Computed values

GGA-PBEsol gives Zr3TaN4 [P4/mmm] a G of 159 GPa and a tensile modulus of 403 GPa.
r²SCAN predicts that TiCo3Al2 [P-3m1] has a G of 108 GPa and a tensile modulus of 271 GPa.
r2SCAN+rVV10 gives Ag2Pt3HfSe6 [P-3m1] a G of 24 GPa and a tensile modulus of 64 GPa.
GGA-PBEsol gives Ni4Ge3As [Pm] a G of 58 GPa and a tensile modulus of 153 GPa.
LDA predicts that Ir2Pt2Cu [P-3m1] has a G of 119 GPa and a tensile modulus of 318 GPa.
r²SCAN gives Ba3PtAu2Al9 [P4/nmm] a G of 36 GPa and a tensile modulus of 93 GPa.
r2SCAN+D4 gives H4Si3O4 [P21/c] a G of 12 GPa and a tensile modulus of 28 GPa.
r2SCAN+rVV10 gives WAsPSe2 [P3m1] a G of 26 GPa and a tensile modulus of 65 GPa.
r²SCAN predicts that Mn2Co3IrSi2 [Pn-3m] has a G of 101 GPa and a tensile modulus of 266 GPa.
r2SCAN+rVV10 predicts that Rb2Bi6O3S6Cl2 [P-1] has a G of 12 GPa and a tensile modulus of 33 GPa.
r²SCAN predicts that LaPt3 [Pm-3m] has a G of 49 GPa and a tensile modulus of 134 GPa.
r²SCAN predicts that TiAl2Si [I4/mmm] has a G of 93 GPa and a tensile modulus of 224 GPa.
r2SCAN+rVV10 predicts that Sr3AgAsTe2 [P63/mmc] has a G of 28 GPa and a tensile modulus of 69 GPa.
r²SCAN gives La3Mg3HfTaO12 [P1] a G of 74 GPa and a tensile modulus of 191 GPa.
r²SCAN predicts that Ta4C3 [R3m] has a G of 174 GPa and a tensile modulus of 436 GPa.
r²SCAN predicts that ZnBeAlPN4 [Pc] has a G of 140 GPa and a tensile modulus of 344 GPa.
GGA-PBEsol predicts that Ca3MoO6 [R-3] has a G of 50 GPa and a tensile modulus of 131 GPa.
r²SCAN gives CaAu3Al7 [R-3c] a G of 49 GPa and a tensile modulus of 126 GPa.
r2SCAN+rVV10 predicts that CuInSiS4 [I-4] has a G of 24 GPa and a tensile modulus of 61 GPa.
r²SCAN gives ScTi2TaN4 [I4/mmm] a G of 189 GPa and a tensile modulus of 466 GPa.
r²SCAN gives CoFe3N4 [P-43m] a G of 55 GPa and a tensile modulus of 148 GPa.
r²SCAN gives Y5Rh2Bi [I4/mcm] a G of 18 GPa and a tensile modulus of 50 GPa.
r2SCAN+rVV10 predicts that Li2FeO4 [Fd-3m] has a G of 47 GPa and a tensile modulus of 119 GPa.
r²SCAN predicts that erbium oxyselenide (Er2O2Se) [P-3m1] has a G of 73 GPa and a tensile modulus of 184 GPa.